Simulation summary

DFT-HSE06 run on Be2BO3H [R-3c], +3% biaxial strain in the (0001) plane, other dimensions held finished: calculated direct gap Eg,dir = 7.571 eV, orientationally averaged effective hole mass (harmonic average) = 1.504 m_e, strain energy per atom = 22.39 meV per atom, average in-plane stress (σxx + σyy)/2 (tensile > 0) = 12.20 GPa
PET-MAD-S 1.6 (machine-learned potential) run on cubic ZrAuF6 [No. 225] finished: mean atomic volume = 20 Å³/atom